Computed values

amorphous Y38Al34Hf28 oxynitride with 44% N by r2SCAN+rVV10 (remark: a learned potential made the glass) → average Born effective charge of Al 2.67 e, average Born effective charge of Hf 4.37 e, average Born effective charge of N -2.90 e, average Born effective charge of O -2.46 e, average Born effective charge of Y 3.76 e
amorphous Si87K13 oxide by r2SCAN+rVV10 (remark: a learned potential made the glass) → average Born effective charge of K 1.17 e, average Born effective charge of O -1.59 e, average Born effective charge of Si 3.13 e
66.7SiO2-20K2O-10P2O5-3.3Na2O glass (mol%) by r2SCAN+rVV10 (remark: a learned potential made the glass) → average Born effective charge of K 1.17 e, average Born effective charge of Na 1.06 e, average Born effective charge of O -1.55 e, average Born effective charge of P 3.16 e, average Born effective charge of Si 3.03 e
As16Se78Te6 glass by r2SCAN+rVV10 (remark: a learned potential made the glass) → average Born effective charge of As 1.82 e, average Born effective charge of Se -0.46 e, average Born effective charge of Te 1.35 e
SiO1.854N0.098 glass by r2SCAN+rVV10 (remark: a learned potential made the glass; the cells have voids) → average Born effective charge of N -1.90 e, average Born effective charge of O -1.62 e, average Born effective charge of Si 3.19 e
amorphous Ta67Ti13Ge12Hf8 oxide by r2SCAN+rVV10 (remark: a learned potential made the glass) → average Born effective charge of Ge 4.11 e, average Born effective charge of Hf 5.27 e, average Born effective charge of O -2.43 e, average Born effective charge of Ta 6.12 e, average Born effective charge of Ti 4.94 e
70.1ZrO2-29.9La2O3 glass (mol%) by r2SCAN+rVV10 (remark: a learned potential made the glass) → average Born effective charge of La 4.22 e, average Born effective charge of O -2.62 e, average Born effective charge of Zr 4.99 e
La0.54Hf0.46O0.995N0.49 glass by r2SCAN+rVV10 (remark: a learned potential made the glass) → average Born effective charge of Hf 4.36 e, average Born effective charge of La 4.18 e, average Born effective charge of N -3.22 e, average Born effective charge of O -2.68 e
amorphous Ta64Al19Hf17 oxide by r2SCAN+rVV10 (remark: a learned potential made the glass) → average Born effective charge of Al 3.26 e, average Born effective charge of Hf 5.10 e, average Born effective charge of O -2.34 e, average Born effective charge of Ta 5.80 e
54.5SnO2-21.2In2O3-17ZrO2-7.3GeO2 glass (mol%) by r2SCAN+rVV10 (remark: a learned potential made the glass) → average Born effective charge of Ge 3.68 e, average Born effective charge of In 3.37 e, average Born effective charge of O -2.17 e, average Born effective charge of Sn 4.10 e, average Born effective charge of Zr 5.03 e
80.8SnO2-15.5ZnO-3.6Ga2O3 glass (mol%) by r2SCAN+rVV10 (remark: a learned potential made the glass) → average Born effective charge of Ga 3.08 e, average Born effective charge of O -2.07 e, average Born effective charge of Sn 4.10 e, average Born effective charge of Zn 2.25 e
Si31C35H34 glass (mass density 2.326 g cm⁻³) by r2SCAN+rVV10 (remark: a learned potential made the glass) → average Born effective charge of C -2.07 e, average Born effective charge of H -0.14 e, average Born effective charge of Si 2.46 e
amorphous Ge33Se51Te16 by r2SCAN+rVV10 (remark: a learned potential made the glass) → average Born effective charge of Ge 2.38 e, average Born effective charge of Se -1.35 e, average Born effective charge of Te -0.48 e
B37C27N31H5 glass (mass density 2.925 g cm⁻³) by r2SCAN+rVV10 (remark: a learned potential made the glass; the glass is under strong stress) → average Born effective charge of B 1.97 e, average Born effective charge of C -0.33 e, average Born effective charge of H 0.27 e, average Born effective charge of N -2.13 e
amorphous Hf71Zr11Lu10Al8 oxide by r2SCAN+rVV10 (remark: a learned potential made the glass) → average Born effective charge of Al 2.93 e, average Born effective charge of Hf 4.96 e, average Born effective charge of Lu 3.83 e, average Born effective charge of O -2.45 e, average Born effective charge of Zr 5.03 e
Hf0.51Al0.49O1.411N0.23 glass by r2SCAN+rVV10 (remark: a learned potential made the glass) → average Born effective charge of Al 2.96 e, average Born effective charge of Hf 4.70 e, average Born effective charge of N -2.76 e, average Born effective charge of O -2.28 e